Cu2MnTe3 (space group Imm2), (100) surface; DFT (r2SCAN); γ_surf 0.19 J m⁻²
calcium lanthanum carbide CaLa2C (space group P-3m1, trigonal), (10-12) slab; DFT (r2SCAN); γ_surf 0.58 J m⁻²